Computed values

H2O/2OH defect from one additional water molecule in reduced-density a-InGaZnO4 (5.24 g/cm³), at a site beside a void where it rests at charge 0 as two hydroxyls, with O bonded to Zn at 2.11 Å, In at 2.19 Å, Zn at 2.23 Å, and O bonded to Zn at 1.95 Å, Zn at 1.95 Å by hybrid DFT (HSE06) (remark: a learned potential made the glass; not checked against measurements, and a related check on crystals missed; one site in one model) -> energy as two hydroxyls less that as the whole molecule -0.23 eV